DFT results

Compound  Symmetry  System  Method  Calculated band gap [eV]  experiment
CoMgSb  F$\bar{4}$3m  -  LDA  0.00  -
ordered Si$_{0.5}$Ge$_{0.5}$  P2$_{1}$  [100] axis strained by -3%, remaining dimensions unchanged  PBEsol  0.54  Si0.5Ge0.5 (alloy, amorphous): optical gap 1.45 eV (film, hydrogenated a-Si,Ge:H, about 50 at.% Ge, glow discharge, Tauc plot)
Au$_{2}$LiNaF$_{8}$  C2/m  (001) in-plane biaxial strain of +2.4%  GLLB-SC  4.12  -
In$_{2}$GeBr$_{2}$I$_{2}$  C2/m  lattice fixed to that of In$_{2}$SnBr$_{2}$I$_{2}$  DD-RSH-CAM  1.96  -
GaIn$_{3}$Mg$_{2}$O$_{8}$  R$\bar{3}$m  (11$\bar{2}$0) in-plane biaxial strain of -1.2%  HSE06  3.71  -
Y$_{4}$N$_{2}$Br$_{5}$Cl  Cm  -  r2SCAN  2.24  -
Ag$_{3}$NaK$_{2}$Sb$_{2}$  R$\bar{3}$m  -  HSE06  1.50  -
ordered Hg$_{0.5}$Zn$_{0.5}$Se  P3m1  -  LC-ωPBE  5.15  -